DFT results

Calculations on the reaction CH3C(C)C(CH3)CHO* + O* → CH3C(C)C(CH3)CO* + OH* on Ru(10-15) with r²SCAN+rVV10//rev-vdW-DF2 (remark: the same calculation in rev-vdW-DF2 missed its lab check) yield an activation energy relative to the separately adsorbed reactants of 1.99 eV.

Calculations on the reaction Mo(EtCp)* + O* → Mo(cyclo[C(CHCH3)CHCHCHCH])* + OH* on Mo(110) with optB88-vdW//rev-vdW-DF2 (remark: the same calculation in rev-vdW-DF2 missed its lab check; the barrier may be too low, as DFT didn't follow the whole path) yield an activation energy relative to the separately adsorbed reactants of 1.52 eV.